Computed values

HgY(110) slab (space group No. 221), 7.8 Å slab | DFT (r2SCAN) | mean distance to the nearest neighbour 3.181 Å | distance between the film's outermost nuclei 5.212 Å | shortest distance between two atoms 3.164 Å
monoclinic tungsten diphosphide(100) slab, 7.4 Å slab | DFT (PBE) | mean distance to the nearest neighbour 2.434 Å | distance between the film's outermost nuclei 5.802 Å | shortest distance between two atoms 2.286 Å
NbNO(100) slab (space group No. 109), 7.8 Å slab | DFT (PBEsol) | mean distance to the nearest neighbour 1.914 Å | distance between the film's outermost nuclei 6.204 Å | shortest distance between two atoms 1.849 Å
GaTlSeTe (space group No. 160), freestanding sheet, 2-layer stack | PBE+D3(BJ) | mean distance to the nearest neighbour 2.657 Å | height between the outermost atoms 13.63 Å | mean spacing of the layers 8.337 Å
Te2GeO6(010) slab (space group No. 14), 6.9 Å slab | DFT (PBEsol) | mean distance to the nearest neighbour 1.907 Å | distance between the film's outermost nuclei 4.903 Å | shortest distance between two atoms 1.829 Å
monteponite (cadmium(II) oxide), (110) surface plane, 10.1 Å slab | DFT (PBE) | mean distance to the nearest neighbour 2.307 Å | distance between the film's outermost nuclei 8.269 Å | shortest distance between two atoms 2.275 Å
WSSe (space group No. 160), freestanding sheet, 4-layer stack | PBE+D3(BJ) | mean distance to the nearest neighbour 2.453 Å | height between the outermost atoms 22.05 Å | mean spacing of the layers 6.263 Å
CaBaF4(11-20) slab (space group No. 166), 6.3 Å slab | DFT (PBE) | mean distance to the nearest neighbour 2.393 Å | distance between the film's outermost nuclei 4.356 Å | shortest distance between two atoms 2.274 Å
B2NP(11-20) slab (space group No. 160), 8.7 Å slab | DFT (PBE) | mean distance to the nearest neighbour 1.638 Å | distance between the film's outermost nuclei 8.136 Å | shortest distance between two atoms 1.487 Å
ferroelectric lithium tantalate(11-20) slab, 10.3 Å slab | DFT (PBEsol) | mean distance to the nearest neighbour 1.887 Å | distance between the film's outermost nuclei 9.649 Å
TaHfC2(110) slab (space group No. 123), 6.8 Å slab | DFT (PBE) | mean distance to the nearest neighbour 2.224 Å | distance between the film's outermost nuclei 4.638 Å | shortest distance between two atoms 2.105 Å
LiO4I (space group No. 88), freestanding sheet, 3-layer stack | PBE+D3(BJ) | mean distance to the nearest neighbour 1.836 Å | height between the outermost atoms 8.271 Å | mean spacing of the layers 3.064 Å
chromium tantalate(010) slab (space group No. 65), 6.6 Å slab | DFT (PBEsol) | mean distance to the nearest neighbour 1.917 Å | distance between the film's outermost nuclei 5.931 Å | shortest distance between two atoms 1.866 Å
Co2MoTiSi2(100) slab (space group No. 31), 3.6 Å slab | DFT (PBE) | mean distance to the nearest neighbour 2.351 Å | distance between the film's outermost nuclei 2.554 Å | shortest distance between two atoms 2.317 Å
Ga5AsSb4(100) slab (space group No. 44), 4.3 Å slab | DFT (PBE) | mean distance to the nearest neighbour 2.568 Å | distance between the film's outermost nuclei 2.966 Å | shortest distance between two atoms 2.446 Å
ZrGeSi(001) slab (space group No. 15), 6.8 Å slab | DFT (PBEsol) | mean distance to the nearest neighbour 2.621 Å | distance between the film's outermost nuclei 4.678 Å | shortest distance between two atoms 2.471 Å